Computed values

crystal	case	theory	remark	result
Rh(EtCp)(cod) adsorbed on Rh(111) precovered with 1.3 (EtCp) per nm²	1.57 nm² cell, cod: 1,5-cyclooctadiene	rev-vdW-DF2	-	net adsorbate charge (Bader partitioning of the electron density) 0.02 e; ΔΦ (after minus before adsorption) -0.45 eV; largest harmonic frequency of the adsorbed species 3112 cm⁻¹
Ta(CH3O)3(NH3)/ε-TaN(10-11) (N-terminated surface)	-	rev-vdW-DF2	-	net adsorbate charge (Bader partitioning of the electron density) -0.34 e; adsorption-induced work function shift Δφ for a surface area of 1.12 nm² per adsorbate -1.55 eV; largest harmonic frequency of the adsorbed species 3428 cm⁻¹
CH3C(C)C(C)CH3 adsorbed on Ru/Si-terminated CsCl-type RuSi(110)	-	rev-vdW-DF2	-	net adsorbate charge (Bader partitioning of the electron density) -1.95 e; adsorption-induced work function shift Δφ for a surface area of 0.97 nm² per adsorbate -0.90 eV; largest harmonic frequency of the adsorbed species 3038 cm⁻¹
SiH4 adsorbed on TiN(111), with a full layer of O in the places of the next N, and H on one O in three	coverage 1.08 per nm², intact	r²SCAN+rVV10	an idealized termination	Bader net charge on the adsorbed molecule or its fragments 0.01 e; change in surface work function due to the adsorbate 0.17 eV